Computed values

a learned potential, on a structure that the potential relaxed and DFT didn't predicts that Li3SiBO5 (P21) has a volume after relaxation with a machine-learning interatomic potential instead of DFT of 8.42 Å^3/atom, a formation energy from a machine-learning potential on its own relaxed structure without DFT relaxation of -2.768 eV/atom and a ML-potential decomposition energy (negative if stable, structure relaxed by the potential and not by DFT) of 41 meV/atom.